{"formula": "oxygen vacancy with incorporated sulfur near the interface between amorphous Al2O3 and the amorphous InGaZnO4 beneath it", "case": "6.4 Å from interface 1 on the amorphous InGaZnO4 side", "xc": "HSE", "remark": "one site in one model; not checked against measurements", "binding energy E_b referenced to an isolated S atom, positive for a bound state, with the defect charge unchanged at 0 [eV]": 3.20}
{"formula": "model 2 of the a-SiO2/a-InGaZnO4 interface with a nearby O vacancy and added S", "case": "1.2 Å from interface 1 on the amorphous InGaZnO4 side", "xc": "HSE", "remark": "one site in one model; not checked against measurements", "binding energy E_b referenced to an isolated S atom, positive for a bound state, with the defect charge unchanged at +1 [eV]": 3.52}